## nitrogen substituting for oxygen in amorphous gallium zinc oxide with Ga:Zn = 1:2, in place of an O atom that was bonded to two Ga (1.89, 1.95 Å) and two Zn (2.09, 2.15 Å)
HISS results
remark: a learned potential made the glass; not checked against measurements, and a related check on crystals missed; a single hole may be bound too weakly; one site in one model; may include the glass's own relaxation
trap depth Ec − Et (0/+): 1.20 eV
trap depth Ec − Et (-/0): 1.53 eV
trap level Et − Ev (0/+): 2.50 eV
trap level Et − Ev (-/0): 2.17 eV

## TiAlN2 (titanium aluminum nitride) (I41/amd, no. 141), He bound to the N vacancy
PBEsol on rescaled r2SCAN geometries results
remark: not checked against measurements
log10 of the vacancy-to-host-atom ratio at which half of the helium is trapped at 100 °C: -21.6
log10 of the vacancy-to-host-atom ratio at which half of the helium is trapped at 400 °C: -12.3
log10 of the vacancy-to-host-atom ratio at which half of the helium is trapped at 800 °C: -8.0

## beta-Si3N4 (0001) (clean surface), surface Si atom (bonded to 3 N, and to O of the adsorbate; 0.3 Å below the adsorbate-free surface's top heavy atom) beside intact adsorbed H2O2, coverage 0.67 × 10¹⁴ cm⁻²
r2SCAN+rVV10 results
remark: the surface is metastable, as it has a lower form; at best metastable, as a reacted form is lower
minimum Si–N bond length: 1.62 Å
d_max(Si–N): 1.77 Å
length of the Si-O bond to the adsorbed species: 1.81 Å

## (10-14) surface of MgCl2, ligand transfer Cl* + Hdmae → dmae* + HCl (dmae = 2-dimethylaminoethoxide), which hands dmae to a top Mg atom (originally bonded to 5 Cl), A = 1.56 nm² per surface cell
r2SCAN+rVV10 results
interatomic O-Mg distance in the activated complex (bond made by the reaction): 2.00 Å
interatomic H-Cl distance in the activated complex (bond made by the reaction): 1.60 Å
r(H-O) at the TS, bond broken: 1.13 Å
Cl-Mg interatomic distance at the saddle point, shorter of two bonds the reaction breaks: 3.22 Å
Cl-Mg distance at the transition state, a bond that the reaction breaks, longer of two: 4.37 Å
lower bound for the TS imaginary mode (magnitude): 77 1/cm

## the aqueous cleavage of the W-O bond of WO2(OH)-OWO2OH (a cluster model of WO3) by NH2OH (by its O), 3 further explicit waters, etchant at 1 mol/L, an alternative to the lowest path found, a path on which the metal first binds the new group
ωB97M-V/C-PCM//B3LYP-D4 results
remark: this method missed its lab check; the metal has fewer neighbors than in many solids, so may react far more easily than its film; the metal may hold too few waters; ωB97M-V's barriers on metals are below measured ones; forms with a further bridge, which can be much lower, were left out
ΔG‡ at 25 °C (maximum rise in G from the reactants or any prior minimum): 71.6 kJ mol⁻¹

## H_i near a-SiO2 on β-Ga2O3(-201), 5.2 Å into the β-Ga2O3 from interface 2, bonded to 1 O at charge +1, bonded to 2 Ga at charge -1
HSE06 hybrid DFT results
remark: one site in one model; one charge is only metastable; the H stays a proton, with its electrons on the stack's own atoms; this method missed its lab check
(+1/0) trap energy level above the β-Ga2O3 valence band (ET − EV): 4.60 eV
transition level below conduction band of β-Ga2O3 (+1/0): -0.41 eV
thermodynamic transition level ε(+1/0) relative to the valence band maximum of amorphous SiO2: 5.00 eV
trap level (+1/0) below EC of a-SiO2: 2.47 eV

## cristobalite-like germanium(IV) selenide (I-42d, no. 122), manganese interstitial
DD-RSH-CAM results
remark: a lower state may be missing; a further charge may be stable; this method missed its lab check
maximum stable charge state, q_max: 2 e
lower end of the stable charge-state range: -2 e

## Ni2Al3 (P-3m1), dissolved V, rich limits set by the pure elements or spontaneous vacancies, ignoring other compounds
RPBE on r2SCAN geometries results
remark: the same calculation in r2SCAN missed its lab check; this route is in doubt
activation energy for Ni-vacancy-mediated diffusion at equilibrium under Ni-rich conditions, referenced to the most stable site: 5.56 eV
Q (V_Al mechanism, equilibrium, Ni-rich, from the most stable site): 2.32 eV
Q (V_Ni mechanism, equilibrium, Al-rich, from the most stable site): 1.99 eV
activation energy for Al-vacancy-mediated diffusion at equilibrium under Al-rich conditions, referenced to the most stable site: 3.72 eV

## As on Al's site near the interface of Al2O3 on cation-terminated In0.5Ga0.5As(001), 5.8 Å into the amorphous Al2O3 from interface 1, the upper cation-terminated (001) face of In0.5Ga0.5As against Al2O3, at a site bonded to 5 O
HSE06 hybrid DFT results
remark: one site in one model
total spin magnetic moment (q = 0): 0.00 Bohr magnetons
nearest-neighbor distance of the As atom, to O, charge state 0: 1.803 Å
IAO charge of the As atom, charge state 0: 1.36 e

## unpassivated Si(111) surface in the 2×2 adatom–rest-atom structure, C atom (bonded to H and 2 C) of intact adsorbed acetylacetone (enol), coverage 0.65 × 10¹⁴ cm⁻²
r2SCAN+rVV10 results
remark: the real surface's full reconstruction is left out; at best metastable, as a reacted form is lower
bond length d(C-H): 1.09 Å
smallest bond length d(C–C): 1.34 Å
largest bond length d(C–C): 1.50 Å
height relative to the topmost heavy atom of the surface before adsorption: 1.5 Å

## the gas-phase ion-pair formation e⁻ + SbH(tBu)2 → Sb(tBu)2⁺ + H⁻ + e⁻
ωB97M-V//ωB97X-D3(BJ) results
remark: not checked against measurements
thermodynamic threshold (T = 0 K): 9.04 eV

## NiCl2(10-14) with a single extra NiCl2 formula unit, reaction Ni(NMe3)2* + 2 Cl* → NiCl2(NMe3)2(g) at the added Ni atom (originally bonded to 4 Cl), A = 1.44 nm² per surface cell
HSE06-D3(BJ)//r2SCAN+rVV10 results
remark: not checked against measurements
ΔE_des of the etch product: 1.57 eV

## Ru(acac)2(CO)2* → Ru(acac)(CO)2* + acac* step on Ru(0001) with 7.5 O per 100 Å² preadsorbed, 1.59 nm² cell, acac: acetylacetonate
rev-vdW-DF2 results
remark: this method missed its lab check on clean surfaces' barriers; only an estimate, as no saddle converged
activation energy from the adsorbed reactant: 0.88 eV

## HfO2/nitrided SiO2 on Si(001), model's only Hf atom bonded to four O and one N in the amorphous HfO2 in a stack
PBEsol on HSE06 geometries results
remark: atoms' shifts narrowly missed their lab check; one small model of the interface; the frozen core made Hf's shifts 21% too large in test molecules
initial-state Hf 4f core-level shift relative to the mean line inside amorphous HfO2: -0.76 eV

## amorphous In-Zn oxide (In:Zn = 1:5), O atom (bonded to 2 In and 2 Zn; 3.96 Å from the defect) at an O vacancy holding one H (charge +1; as H on metal; the missing O was bonded to 1 In and 3 Zn; nearest metals Zn at 2.1 Å, Zn at 2.2 Å, Zn at 2.4 Å, In at 2.4 Å and Zn at 3.1 Å)
r2SCAN meta-GGA results
remark: such values missed their lab check; a learned potential made the glass
C_Q(¹⁷O): 3.05 MHz
ηQ: 0.31

## gaseous Mn(MeCp), name: (methylcyclopentadienyl)manganese
G0W0@ωB97X-D3(BJ)//ωB97X-D3(BJ) results
remark: not checked against measurements
binding energy of occupied level 13, counted from the highest, with levels of like energy grouped: 12.9 eV
binding energy of occupied level 14, counted from the highest, with levels of like energy grouped: 13.0 eV
binding energy of occupied level 15, counted from the highest, with levels of like energy grouped: 13.5 eV
binding energy of occupied level 16, counted from the highest, with levels of like energy grouped: 13.5 eV
binding energy of occupied level 17, counted from the highest, with levels of like energy grouped: 13.7 eV
binding energy of occupied level 18, counted from the highest, with levels of like energy grouped: 14.6 eV

## Al,Gd-codoped polar orthorhombic (Pca2_1) HfO2 with Al on 6.25% and Gd on 6.25% of the cation sites and compensating vacancies on 3.12% of the O sites, fully relaxed, one Hf28Al2Gd2O62 SQS, lowest unconstrained polarization switching pathway found for 32 f.u.
HSE06 on r2SCAN+rVV10 geometries results
remark: not checked against measurements; the polar phase is strongly distorted; the saddle is unconfirmed
activation barrier for ferroelectric switching: 27.1 meV per formula unit

## aluminium nitride (AlN), complex formed by oxygen replacing nitrogen and zirconium replacing aluminum, ground-state configuration in each charge state
DD-r2SCAN results
remark: the spin is unsure; not checked against measurements
defect relaxation volume for q = 0: 9.1 Å³
strain derivative of the formation energy in charge state 0 under tensile biaxial strain in the (001) plane: -277 meV/%
rate of change of the formation energy with uniaxial-stress tensile strain along [100], q = 0, lowest value over orientations: -119 meV/%
maximum ∂E_form/∂ε over orientations, uniaxial tension along [100] with lateral relaxation, charge state 0: -58 meV/%

## a Si dangling bond (backed by two Si and one O) near the interface of HfO2 on Si(001), 0.6 Å into the Si from interface 2, the lower (001) face of Si against HfO2, total charge 0, reaction: Si• + H2O → Si-OH + H
LC-ωPBE results
remark: one path at one site in one model; the released atom ends up bonded, not free; an end point may not be fully relaxed; more than one step, with one saddle converged; not checked against measurements
reverse barrier: 1.55 eV

## luzonite Ga0.75Al0.25As, lead replacing gallium, ordered compound, μi set to the pure elements
HSE06 hybrid DFT results
remark: not checked against measurements
defect formation energy with EF halfway between the VBM and CBM: 1.77 eV
equilibrium charge state for a mid-gap Fermi level: 1 e
defect formation energy ΔHD,q (q = +1, EF = EV): 0.94 eV
defect formation energy ΔHD,q (q = 0, EF = EV): 2.29 eV
defect formation energy ΔHD,q (q = -1, EF = EV): 3.95 eV

## the aqueous oxidation of the Si-H bond of SiH(GeH3)2-H (a cluster model of SiGe) by peracetic acid, 3 further explicit waters, etchant at 1 mol/L, one-step oxidation
B3LYP-D4/C-PCM results
remark: this method missed its lab check
Gibbs free energy rise ΔG (25 °C, between the two barrier-defining points of ωB97M-V): 120.8 kJ mol⁻¹

## gas-phase proton-transfer reaction WO(CH3O)2F2 + CH3OH → WO(CH3O)3F + HF
ωB97X-D3(BJ) results
ΔS‡ (298 K, 1 bar, singlet path, vs. separated reactants): -182.1 J/(mol K)
zero-point energy correction to the activation enthalpy from separated reactants (singlet pathway): -2.3 kJ mol⁻¹

## non-crystalline In-Zn oxide of metal composition In:Zn = 5:1, In atom (bonded to 5 O; 2.87 Å from the defect) at interstitial H (charge +1; as a hydroxyl; nearest metals In at 2.6 Å, In at 2.8 Å, In at 2.9 Å, In at 2.9 Å and In at 3.1 Å)
r2SCAN meta-GGA results
remark: such values missed their lab check, which had only other elements; a learned potential made the glass
¹¹⁵In quadrupolar coupling constant C_Q: -255 MHz
ηQ: 0.80

## ordered AlSb0.125As0.875 (F-43m, no. 216), magnesium interstitial, ordered compound, μi set to the pure elements
HSE06 hybrid DFT results
remark: a lower state may be missing; the guest may have taken a host atom's site; not checked against measurements
defect formation energy ΔHD,q (q = 0, EF = EV): 2.16 eV